Calculated properties

B2 ruthenium aluminide, under uniaxial strain of -1.5% in the [111] direction by vdW-DF-cx -> density of states within about 0.2 eV of the Fermi energy 0.774 states/eV per atom, average band velocity magnitude at E_F 5.671 10⁵ m/s, Drude ħω_p (rms average over x, y and z) 7.886 eV, ab-plane unscreened plasma frequency 7.857 eV, unscreened plasma frequency along c 7.943 eV, ⟨ρλ⟩ (orientational average) 5.529 10⁻¹⁶ Ω m²
rhombohedral B3N2Sb (R32, #155) by TPSS (remark: doubtful: it includes the strain energy of another functional's geometry) -> formation energy per atom -0.31 eV atom⁻¹
tetragonal FeLaGe3 (I4mm, #107), -0.75% biaxial strain parallel to (001) by HSE06 -> computed band gap 0.00 eV
trigonal PbSrLi2As2 (P-3m1, #164), constrained to the Li2SrPbSb2 lattice by TASK -> median of the optical transition energies 2.914 eV
Cd4HgSeTe4 (R3m) by Stillinger-Weber (force field) -> lowest zone-center optical phonon frequency (negative if imaginary) 27.66 cm^-1
rhombohedral GaInSSe (R3m, #160), -3% (0001) biaxial strain, out-of-plane dimension fixed by r2SCAN+D3(BJ) -> average nearest-neighbour interatomic distance 2.463 Å, shortest Se–X distance (X in the first shell) 2.572 Å, distance from selenium to the furthest atom in its first coordination sphere 2.572 Å
tetragonal SnNiCuAgTe4 (I-4, #82) by MACE-MPA-0 (machine-learned potential) -> lowest zone-center optical phonon frequency (negative if imaginary) 46.26 cm^-1
scheelite scandium vanadate, +1.5% (001) biaxial strain, out-of-plane dimension fixed by r2SCAN -> static dielectric constant ε_0 25.1
tetragonal ordered In0.5Al0.5Au (P4/mmm, #123) by PBEsol (remark: without LO-TO splitting) -> highest optical phonon frequency at Γ 182 cm^-1
trigonal Zn2BaP2 (P-3m1, #164), constrained to the SrZn2P2 lattice by PBEsol+SOC -> directional harmonic mean hole mass ⟨1/m_h*⟩⁻¹ 0.220 mₑ
BeSiAs2 (I-42d), on the lattice of BeSiP2 by HSE06 -> computed band gap 1.34 eV
ScGa4N5 (I4/m) by OFR2 -> computed band gap 1.55 eV
orthorhombic CuPt3Ti4 (Pmmm, #47) by r2SCAN -> average volume per atom 15.0 Å³/atom
MoMn2O6 (P-31m) by r2SCAN+rVV10 -> formation energy per atom -2.11 eV atom⁻¹
monoclinic Ga2Te2BrI (Cm, #8), constrained to the Al2Te2BrI lattice by DD-r2SCANH -> computed band gap 2.43 eV
TaAl (P21/m) by PBEsol -> average volume per atom 16.4 Å³/atom